Calculated properties

| crystal | symmetry | system | theory | remark | result |
|---|---|---|---|---|---|
| gas-phase dissociative ionization e⁻ + ZrF4(py) → ZrF4⁺ + pyridine + 2 e⁻ | - | py: pyridine | ωB97M-V//ωB97X-D3(BJ) | not checked against measurements | 0 K thermochemical threshold energy 14.87 eV |
| amorphous In-Ga-Zn oxide (In:Ga:Zn = 5:1:3) | - | In atom (bonded to 5 O; to 6 O without the defect; 3.23 Å from the defect) at an O vacancy holding two H (charge 0; as two H on metals; the missing O was bonded to 3 In and 1 Ga; nearest metals Ga at 1.9 Å, In at 2.3 Å, In at 2.3 Å, In at 2.4 Å and In at 3.5 Å) | r2SCAN | such values missed their lab check, which had only other elements; a learned potential made the glass | C_Q(¹¹⁵In) -167 MHz; quadrupolar asymmetry 0.89 |
| low-density a-InGaZnO4 (ρ = 4.75 g/cm³) | - | Zn atom (neighbours O at 1.89, 1.92, 1.99 and 2.14 Å; nearest metal Zn at 2.73 Å; 2.5 Å from the defect) at an O vacancy holding two H (charge +1; as two H on metals; the missing O was bonded to 1 In and 3 Zn; nearest metals Zn at 1.8 Å, In at 2.0 Å, Zn at 2.1 Å, Zn at 3.0 Å and Zn at 3.1 Å) | LAK on r2SCAN geometries | a learned potential made the glass; the structure isn't a minimum in HSE06; the isotropic part lacks core polarization; this form is never the stable one in HSE06 | a_iso(⁶⁷Zn) -9.7 MHz; principal value of A(⁶⁷Zn) with the smallest magnitude -8.6 MHz; intermediate-magnitude principal value of the ⁶⁷Zn hyperfine tensor -9.4 MHz; ⁶⁷Zn hyperfine tensor eigenvalue of greatest magnitude -10.9 MHz |
| isolated slab with 4 metal-atom layers built from bulk ferroelectric Pca21 HfO2 in the (001) orientation | - | polar along c, 2 O removed from each face per 26 Å² cell and 2 F added per O removed, polarity labels refer to the as-cut slab | one-shot HSE06 on r2SCAN+rVV10 orbitals and geometries | not checked against measurements; the film left that phase as it relaxed, and what it became depends on the search | area-normalized excess energy ΔE/2A (average of both faces, relative to the crystal and free HF and H2O at 0 K) -1.498 J/m^2; relative energy ΔE with the bulk m-phase (P21/c) and isolated HF and H2O at 0 K as reference states -540.8 meV per cation |
| anatase-phase TiO2 in which silicon replaces 1 of the titanium atoms in 8 formula units | - | biaxially strained (001) film, ε = -2%, space group P-42m | r2SCAN+rVV10 | not checked against measurements; its symmetry isn't settled | O contribution to the valence band maximum 0.95; Ti contribution to the valence band maximum 0.05; Ti weight at the conduction band minimum (CBM) 0.98 |
| HF-induced Si–C bond scission in Si(OH)2F–CH3 (low-k OSG cluster model) in water | - | associative pathway, 3 additional explicit waters, etchant concentration 1 mol/L | ωB97M-V/C-PCM//B3LYP-D4 | this method missed its lab check; the change with temperature is unreliable | lg(k/s⁻¹) per bond from Eyring theory at 80 °C and c(etchant) = 1 mol/L -12.1 |
| LaAuBi2 | P4/nmm, tetragonal | cell and coordinates from the r²SCAN meta-GGA | PBEsol | without dispersion, so weakly bound layers or chains may lie too far apart | Sharvin conductance per unit area through the (001) plane 0.231 ×10¹⁵ S/m²; Sharvin conductance per unit area through the (100) plane 0.408 ×10¹⁵ S/m²; Sharvin conductance per unit area through the (110) plane 0.362 ×10¹⁵ S/m²; Sharvin conductance per unit area through the (101) plane 0.387 ×10¹⁵ S/m²; Sharvin conductance per unit area through the (111) plane 0.353 ×10¹⁵ S/m² |
| dissociation of adsorbed CH3 into CH2* and H* on Si-terminated CoSi2(111) | - | - | optB88-vdW//rev-vdW-DF2 | not checked against measurements | ΔE of reaction with adsorbates at infinite separation 0.40 eV |
| reaction CH* → C* + H* on Si-terminated hexagonal MoSi2(10-11) | - | - | RPBE//rev-vdW-DF2 | not checked against measurements | ΔE of reaction with adsorbates at infinite separation 0.26 eV |
| the reaction RhCl(CO)2* → RhCl(CO)* + CO* on Rh(111) | - | - | RPBE//rev-vdW-DF2 | - | transition-state energy relative to the adsorbed reactant 0.26 eV; ETS − E(gas-phase reactant) -1.66 eV |
| AlH3Br + ScBr2 → AlH2Br + ScHBr2 reaction with all species adsorbed on Al/Sc-terminated Al3Sc(111) | - | - | harmonic transition-state theory on RPBE//rev-vdW-DF2 | a lower minimum lies just before the saddle; further bonds break past the saddle | lg(kf/s⁻¹) at 200 °C, site-normalised, unit coverages 12.5; lg(kf/s⁻¹) at 300 °C, site-normalised, unit coverages 12.6; lg(kf/s⁻¹) at 400 °C, site-normalised, unit coverages 12.7 |
| tungstenite (WS2) | P63/mmc, hexagonal | C incorporated on the W sublattice | HSE06 | - | zero-phonon line energy E_ZPL for capture of an electron by the defect with charge 0 1.02 eV; structural relaxation energy after a defect of charge 0 captures an electron 0.06 eV; emission maximum assuming radiative electron capture by a center of charge 0 0.96 eV; free-to-bound emission linewidth at 300 K (electron capture in charge state 0) 0.13 eV |
| diamond cubic Si | Fd-3m, cubic | Si vacancy, charge -1, spin 1/2, about C2v symmetry, nucleus: Si with 4 Si at 2.36 to 2.40 Å, 2.4 Å from the atom with the most spin, mean of 2 alike | HSE06 | not the lowest state that a search found; the ground state is unsure; the isotropic part lacks core polarization | ²⁹Si isotropic hyperfine coupling constant -40.4 MHz; b(²⁹Si) (A∥ = a + 2b) -5.68 MHz |
| zinc-blende InP | F-43m, cubic | As incorporated on the In sublattice, N_defect = 1e20 cm^-3, charge state +2, free-carrier scattering omitted | HSE06 (partly with r2SCAN force constants) + T-matrix and Boltzmann transport | the same calculation in r2SCAN missed its lab check on dopants that give free carriers | LTC at 300 K with the defect modelled solely by its mass difference ΔM 53.8 W m⁻¹ K⁻¹ |
| Ag at the Σ13 (431)[-111] STGB in fcc Cu | - | X_Cu substitutional at the GB, distance to GB plane 1.3 Å, one X atom per 0.98 nm² | r2SCAN | this method missed its lab check | segregation energy relative to a substitutional site in bulk Cu (negative = favorable segregation) -0.27 eV |
| α-cristobalite SiO2(101) surface with a single-silanol density of 4.9 nm⁻² | - | reaction O-SiPh(OMe)2* + H2O → O-SiPh(OH)(OMe)* + MeOH (co-reactant's ligand exchange; following O-H* + SiPh(OMe)3 → O-SiPh(OMe)2* + MeOH; the grafted Si is bonded to one O of the surface), surface supercell of 1.63 nm² | HSE06-D3(BJ)//r2SCAN+rVV10 | r2SCAN+rVV10 missed its lab check on barriers; a higher saddle may lie on the way | barrier height referenced to the adsorbed state 1.41 eV; energy of the transition state above the separated reactants 0.62 eV; barrier for the back reaction of the adsorbed products 1.23 eV |
| [MnCl2(H2O)4] in water | - | geometry: octahedral, multiplicity: 6 | B3LYP-D4/C-PCM with 12 explicit outer waters | - | average bond distance r(Mn–Cl) 2.619 Å; average Mn–OH₂ bond length 2.220 Å; number of H-bonds donated by the solute to the outer waters 8; number of H-bonds accepted by the solute from the outer waters 9 |
| Rh/1T-HfS2 monolayer (single adatom) | - | allowing chemical reaction with the surface | rev-vdW-DF2 | the same calculation in r2SCAN+rVV10 missed its lab check; it reacts with the surface, and a lower structure may well be missing | energy released on adsorbing a free atom from vacuum (positive if exothermic) 4.66 eV |
| pristine W(110) | - | Si2Cl6 adsorbed on a full inhibitor layer of butanethiol (bound by BuSH → C4H9* + S* + ½ H2; 2.7 per nm²), less one molecule per cell,, supercell area of 1.48 nm² | rev-vdW-DF2//r2SCAN+rVV10 | not checked against measurements | adsorption energy for molecular (undissociated) adsorption, negative if favorable -0.64 eV |
| bare Mo(110) surface | - | surface Mo atom (bonded to H and 10 Mo, and to S of the adsorbate; 0.1 Å above the adsorbate-free surface's top heavy atom) beside reacted HexSH (split into C6H13S (on Mo) and H (on Mo)), surface concentration Γ = 0.89 nm⁻² | RPBE ΔSCF on r2SCAN+rVV10 geometries | its lab check passed, but had no case like this; other products may be lower | Mo 3d5/2 XPS peak position on a Fermi-referenced binding-energy scale calibrated with one measured line 227.85 eV; Mo 3d5/2 relative binding energy (substrate line set to zero) -0.04 eV |
| the reaction CH3C(C)CH3* → CH3C(C)CH2* + H* on Ru(10-11) | - | - | harmonic transition-state theory on optB88-vdW//rev-vdW-DF2 | the same calculation in rev-vdW-DF2 missed its lab check on barriers | lg(k_fwd/s⁻¹) at 200 °C 9.4; lg(k_fwd/s⁻¹) at 300 °C 9.9; lg(k_fwd/s⁻¹) at 400 °C 10.3; log₁₀(k_−1/s⁻¹), reverse step, per site with θ = 1 for each reacting adsorbate, T = 300 °C 6.5 |
| a free-standing (10-10) film of 8 cation layers cut from α (corundum, R-3c) Al2O3 | - | indexed on a 4.8 × 4.8 × 13.0 Å cell, bare | r2SCAN+rVV10 | not checked against measurements | σ_surf along the 4.75 Å cell vector (tension-positive convention) 2.79 N/m; surface stress component perpendicular to the 4.75 Å axis (positive in tension) 4.66 N/m; magnitude of the surface shear stress along the 4.75 Å cell edge 0.00 N/m |
| amorphous In-Ga-Zn oxide (In:Ga:Zn = 1:2:1) | - | O atom (bonded to 1 In, 1 Ga and 2 Zn; 2.63 Å from the defect) at interstitial H (charge -1; as H on metal; nearest metals Zn at 1.6 Å, In at 2.2 Å, Ga at 2.2 Å, Ga at 3.3 Å and Zn at 3.6 Å) | r2SCAN | such values missed their lab check; a learned potential made the glass; usually not the lowest form at this charge; includes a lasting rearrangement of the glass | ¹⁷O quadrupole coupling C_Q (eQV_zz/h) -2.82 MHz; quadrupolar asymmetry 0.50 |
| amorphous InGaZnO_x (In/Ga/Zn molar ratio 2/1/1) | - | nearest metal to an H on metal at interstitial H (charge -1) | HSE06 ΔSCF on r2SCAN geometries | not checked against measurements; a learned potential made the glass; some sites include a lasting rearrangement of the glass; most sites probably have a lower form | 1-standard-deviation spread of the Ga 2p XPS chemical shift over the 7 sites at which that atom is gallium 0.21 eV; 1-standard-deviation spread of the In 3d XPS chemical shift over the 10 sites at which that atom is indium 0.26 eV; 1-standard-deviation spread of the Zn 2p XPS chemical shift over the 10 sites at which that atom is zinc 0.22 eV |
| TiSi2 | Fddd, orthorhombic | Ti vacancy migration, self-diffusion, directions indexed in the cell with a the shortest and c the longest axis | r2SCAN | not checked against measurements; an upper bound; activation energies built on it missed their lab check | diffusion barrier along [011] 3.84 eV; upper-bound activation energy for migration in three dimensions 4.48 eV |
| reaction SiC* → C* + Si* on Ni-terminated δ-Ni2Si(100) (axes b < a < c) | - | - | r2SCAN+rVV10//rev-vdW-DF2 | not checked against measurements; the surface itself rearranges | ΔE of reaction with adsorbates at infinite separation -0.05 eV |
| V2N | P-31m, trigonal | Cu impurity, element-rich limits at μi = μi(pure element) or where a vacancy formation energy reaches zero, other compounds neglected | r2SCAN | this method missed its lab check | equilibrium Ea for V-vacancy-assisted diffusion from the ground-state site, V-rich 5.19 eV; equilibrium activation energy for diffusion by the V vacancy mechanism, relative to its most stable site (N-rich limit) 3.55 eV |
| rutile cell of 8 TiO2 formula units with substitution of 1 La for Ti and 1 Cl for O | - | zero-stress geometry, most favorable configuration found, SG Imm2 | DD-PBE0 on r2SCAN+rVV10 geometries | not checked against measurements | computed VBM–CBM gap 3.97 eV |
| reactant complex of the gas-phase reaction Si(CH3)2(N(CH3)2)2 + C6H5OH → Si(CH3)2(OC6H5)(N(CH3)2) + HN(CH3)2 | - | singlet; second reactant: a molecular model of a phenolic hydroxyl; surface modeled: an oxidised carbon mask, or a resist | r2SCAN-D4//ωB97X-D3(BJ) | not checked against measurements | relative enthalpy at 298 K (vs. separated reactants) -41.4 kJ mol⁻¹ |
| amorphous In-Zn oxide (In:Zn = 1:5) | - | Zn atom (bonded to 4 O; 3.50 Å from the defect) at an O vacancy holding one H (charge +1; as H on metal; the missing O was bonded to 1 In and 3 Zn; nearest metals Zn at 1.9 Å, Zn at 2.0 Å, In at 2.4 Å, Zn at 2.8 Å and Zn at 3.1 Å) | r2SCAN | not checked against measurements; a learned potential made the glass; without the cell's charged background, about 0.2 eV higher per unit of positive charge; with the core hole its sign may differ | initial-state ΔBE(Zn 1s) vs. the Zn mean in the defect-free film -0.15 eV; Zn 1s BE shift (initial state only, same atom, defective minus pristine) 0.13 eV |
| Ge-Si bond oxidation in an aqueous medium with HO2⁻ as the oxidant (SiGe represented by a GeH3-SiH3 cluster) | - | 3 more waters included explicitly, 1 mol dm⁻³ etchant, oxidation proceeds stepwise | r2SCAN-D4/SMD//B3LYP-D4 | this method missed its lab check; ωB97M-V's barriers for Ge and SiGe are far above those from measured etch rates | Gibbs free energy barrier at 25 °C (largest rise from the reactants or any preceding minimum) 30.9 kJ mol⁻¹; lg(k/s⁻¹) per bond from Eyring theory at 25 °C and c(etchant) = 1 mol/L 7.4 |
| gaseous MgH(vinyl) | - | name: hydrido(vinyl)magnesium | ωB97M-V//ωB97X-D3(BJ) | - | Mg 3s component of the MO hosting the attached electron after geometry relaxation of the anion 37 %; H 1s component of the MO hosting the attached electron after geometry relaxation of the anion 12 %; C 2p component of the MO hosting the attached electron after geometry relaxation of the anion 4 %; contribution from outside the free atoms' occupied shells to the extra electron's orbital in the optimised anion 43 %; RMS radius of the excess-electron orbital in the relaxed anion 2.8 Å |